{"compound": "Ca6Si2SO", "space_group": "C2/m", "method": "r²SCAN+rVV10", "remark": "doubtful: it includes the strain energy of another functional's geometry", "energy relative to the composition-weighted average of Ca3SiO and Ca3SiS in their Imma forms [meV/atom]": 38.02}